## clean Ir(111) surface, band of the rock of CH3 bonded to Si (the highest in wavenumber of 3 such; 3 modes per cell) at the reacting site before the step Cl* + SiMe3* → SiMe3Cl (earlier: SiMe3Cl dissociates at its bond to Cl), simulation cell of 1.0 nm²
r2SCAN+rVV10 results
remark: such values missed their lab check in r2SCAN+rVV10
mean harmonic wavenumber weighted by IR intensity: 818 1/cm
vibrational wavenumber in the harmonic approximation with hydrogen exchanged for deuterium: 675 1/cm

## hydroxylated α-cristobalite SiO₂(101) (single silanols, 4.9 OH/nm²), band of the O-H stretch of OH bonded to Hf (the lower in wavenumber of 2 such; one mode per cell) at the reacting site after the step Hf-O-H* + Ti(OMe)4 → Hf-O-Ti(OMe)3* + MeOH (earlier: HfCl4 binds at O-H and loses Cl as HCl, then H2O replaces the grafted group's Cl with OH, releasing HCl (three times)), simulation cell of 1.6 nm²
r2SCAN+rVV10 results
remark: such values missed their lab check in r2SCAN+rVV10; the product may have lower forms
harmonic wavenumber: 3807 1/cm
band position with Morse anharmonic correction: 3622 1/cm
vibrational wavenumber in the harmonic approximation with hydrogen exchanged for deuterium: 2770 1/cm

## hexagonal La2O3 (P-3m1), F on O's site next to Si on La's site, charge +2, at a 6-fold site of O, Cs symmetry, local vibrational mode: the highest of 4
r2SCAN results
remark: its lab check passed, but had no case like this
harmonic wavenumber: 864 1/cm
harmonic wavenumber for a supercell of 70 lattice sites with single-k-point sampling: 860 1/cm
wavenumber ν̃ in the harmonic approximation (Si-30 replacing Si-28 on the defect's Si site): 850 1/cm
harmonic wavenumber after ¹⁶O → ¹⁸O isotopic substitution of one oxygen atom 1.65 Å from the defect's silicon: 849 1/cm

## α-Al2O3 (R-3c), Ga on Al's site next to N on O's site, charge -1, C1 symmetry, local vibrational mode: the only one
HSE06 at r2SCAN's lattice results
remark: its lab check passed, but had no case like this
harmonic wavenumber: 946 1/cm

## clean monoclinic ZrO₂(-111) surface, gain peak (mostly the rock of CH3 bonded to N; the 3rd highest in wavenumber of 3 such) in the infrared difference spectrum (after less before, reacting groups only, field normal to the surface, 20 cm-1 line width) of the step SiMe3(NMe2) → SiMe3* + NMe2*, simulation cell of 1.3 nm²
r2SCAN+rVV10 results
remark: such values missed their lab check in r2SCAN+rVV10; the product may have lower forms
harmonic wavenumber: 1042 1/cm

## β-Si₃N₄(0001) (NH₂: 6.0 nm⁻², NH: 6.0 nm⁻²), band of the antisymmetric Si-N stretch of NH bonded to two Si (one mode per cell) at the reacting site before the step Ru(dmbd)(CO)3 → Ru(dmbd)(CO)2* + CO (dmbd = 2,3-dimethylbutadiene), simulation cell of 1.5 nm²
PBEsol results
remark: such values missed their lab check in r2SCAN+rVV10; less sure, as it couples to atoms that were held
harmonic wavenumber: 931 1/cm

## Ru(0001) covered by a quarter monolayer of hcp-hollow O in a (2×2) structure, band of the antisymmetric deformation of CH3 bonded to N (mixed with the umbrella of CH3 bonded to N; the 3rd highest in wavenumber of 3 such; one mode per cell) at the reacting site after the step SiMe3(NMe2) → SiMe3* + NMe2*, simulation cell of 1.0 nm²
r2SCAN+rVV10 results
remark: such values missed their lab check in r2SCAN+rVV10; the product may have lower forms
harmonic wavenumber: 1342 1/cm
vibrational wavenumber in the harmonic approximation with hydrogen exchanged for deuterium: 972 1/cm

## wurtzite GaN (P63mc), Fe on Ga's site next to Mg on Ga's site, charge 0, Cs symmetry, local vibrational mode: the highest of 3, mainly a stretch of N-Mg, in a phonon gap
PBEsol at r2SCAN's lattice results
remark: its lab check passed, but had no case like this
harmonic wavenumber: 454 1/cm

## amorphous InGaZnO4 with 6.9 OH per nm², band of the bend of OH bonded to two Zn (the lower in wavenumber of 2 such; one mode per cell) at the reacting site after the step O-H* + O-ZnEt* → (O)2Zn* + C2H6 (earlier: ZnEt2 binds at O-H and loses Et as C2H6), 1.2 nm² cell
PBEsol results
remark: such values missed their lab check in r2SCAN+rVV10; one small patch, and a learned potential made the glass; the product may have lower forms; less sure, as it couples to atoms that were held
harmonic wavenumber: 756 1/cm

## otherwise H-passivated Si(001)-(2×1) surface, band of the symmetric Si-H stretch of SiH3 bonded to Si (one mode per cell) at the reacting site after the step SiH3Cl(g) → SiH3* + Cl* (at the two atoms of one dimer (bare Si and bare Si)), simulation cell of 2.4 nm²
PBEsol results
remark: the product may have lower forms
harmonic wavenumber: 2131 1/cm

## bare AlN(10-10), band of the antisymmetric Al-N stretch of N bonded to three Al and Hf (the 3rd highest in wavenumber of 3 such; one mode per cell) at the reacting site after the step Hf(NMe2)4 → Hf(NMe2)3* + NMe2*, simulation cell of 0.9 nm²
PBEsol results
remark: the product may have lower forms
harmonic wavenumber: 660 1/cm

## (-111) facet of monoclinic HfO₂ hydroxylated to 2.3 terminal and 2.3 bridging OH sites per nm², band of the skeletal bend at C bonded to two C and N (mixed with the bend of CH bonded to two C; the highest in wavenumber of 3 such; one mode per cell) at the reacting site after the step OH* + aniline → NHPh* + H2O, simulation cell of 1.3 nm²
PBEsol results
remark: such values missed their lab check in r2SCAN+rVV10; the product may have lower forms
harmonic wavenumber: 745 1/cm

## tungstenite (tungsten disulfide) (P6₃/mmc), Mo_W–Hᵢ complex, 2H polytype, at the measured lattice, charge -1, Cs symmetry, local vibrational mode: the highest of 4, mainly a stretch of S-H
HSE06 results
remark: rough, as the stretch pulls hard on its neighbours
harmonic wavenumber: 1882 1/cm

## clean Mo(110) surface, band of the rock of CH3 bonded to C (mixed with the C-C stretch of CH3 bonded to C; wag of CH2 bonded to C and three Mo; the 3rd highest in wavenumber of 5 such; one mode per cell) at the reacting site after the step ZnEt2 → ZnEt* + Et*, simulation cell of 1.1 nm²
PBEsol results
remark: such values missed their lab check in r2SCAN+rVV10; the product may have lower forms
harmonic wavenumber: 1022 1/cm

## rhombohedral LaAlO3 (R-3c), interstitial H next to interstitial H, charge +2, Ci symmetry, local vibrational mode: the 2nd highest of 5, shared by the defect's H and H
r2SCAN results
harmonic wavenumber: 3399 1/cm
harmonic frequency with both H atoms of the defect replaced by D: 2474 1/cm

## bare Rh(111), band of the C-H stretch of CH bonded to two C and Rh (the lower in wavenumber of 2 such; one mode per cell) at the reacting site before the step C5H5* + H* → CpH (earlier: CpH dissociates at a bond to H), 1.0 nm² cell
r2SCAN+rVV10 results
remark: such values missed their lab check in r2SCAN+rVV10
harmonic wavenumber: 3111 1/cm
band position with Morse anharmonic correction: 2981 1/cm
vibrational wavenumber in the harmonic approximation with hydrogen exchanged for deuterium: 2294 1/cm

## HfZrO4 (Pc), Si on Hf's site next to W on Hf's site, polar orthorhombic phase, Hf and Zr in alternate (001) planes, charge +2, C1 symmetry, further mode above the host's phonon bands: the only one, largest on an O with 1 W, 2 Zr and 5 O as neighbours
r2SCAN results
harmonic wavenumber: 836 1/cm

## cubic Y2O3 (Ia-3), F on O's site next to Si on Y's site, charge -2, C1 symmetry, further mode above the host's phonon bands: the only one, largest on an O with 3 Y as neighbours
r2SCAN results
remark: the structure may be metastable in r2SCAN
harmonic wavenumber: 648 1/cm

## fully OH-covered Si-face 4H-SiC(0001) surface (one OH on each surface Si), band of the bend of OH bonded to Si (the higher in wavenumber of 2 such; one mode per cell) at the reacting site after the step O-H* + SiMe3(NMe2) → O-SiMe3* + HNMe2, simulation cell of 1.0 nm²
PBEsol results
remark: an idealized termination; the product may have lower forms
harmonic wavenumber: 929 1/cm